Calculated properties

When tetrakis(dimethylamido)hafnium adsorbed on a full inhibitor layer of butyltrihydroxysilane (bound by Si(nBu)(OH)3 + H* → SiC4H11O2* + H2O; 2.8 per nm²) on amorphous SiO<sub>2</sub> film surface with an areal OH density of 4.1/nm² (surface cell area 1.45 nm², p = 10 Pa) is calculated with transition-state theory on HSE06-D3(BJ)//r²SCAN+rVV10 (remark: not checked against measurements; one patch of a glass that a learned potential made; the slab has a lower form; with estimated vibrations), the common logarithm of the fraction of sites occupied by the intact molecule at equilibrium at 250 °C, disregarding reactions is -6.8.